{"formula": "amorphous In2O3", "case": "O atom (neighbours In at 2.18 Å (which has 5 O), In at 2.19 Å (5 O), In at 2.21 Å (5 O), In at 2.24 Å (6 O); 2.32 Å from the defect) at interstitial H (charge -1; as H on metal; nearest metals In at 1.7 Å, In at 2.0 Å, In at 3.0 Å, In at 3.1 Å and In at 3.1 Å)", "xc": "r2SCAN", "remark": "such values missed their lab check; a learned potential made the glass; usually not the lowest form at this charge; includes a lasting rearrangement of the glass", "C_Q(¹⁷O) [MHz]": -1.53, "ηQ": 0.73}
{"formula": "N dangling bond (back-bonded to two Si atoms) with added H near the Si3N4/Si(001) interface", "case": "3.1 Å deep in a-Si3N4, measured from interface 1", "xc": "r2SCAN", "remark": "one site in one model; a lower structure may be missing; not checked against measurements", "binding energy (positive if bound) relative to interstitial H 4.3 Å into the amorphous Si3N4 (Fermi level at the VBM of Si) [eV]": 1.68, "binding energy (positive if bound) relative to interstitial H 4.3 Å into the amorphous Si3N4 (Fermi level at mid-gap of Si) [eV]": 1.68, "binding energy (positive if bound) relative to interstitial H 4.3 Å into the amorphous Si3N4 (Fermi level at the CBM of Si) [eV]": 1.68}